Computed values

Within HISS, a non-defective Si-O bond near the SiO2-on-Si0.75Ge0.25(001) interface (Si0.75Ge0.25 strained to Si) (0.8 Å into the amorphous SiO2 from interface 1, total charge 0, reaction: among the atoms of Si-O + HCl, a step that breaks Cl-H and forms Si-Cl and O-H) (remark: one path at one site in one model; a more direct path may be much lower; not checked against measurements) is found to have an energy of the transition state relative to the neutral site alone and HCl in the gas of 2.14 eV.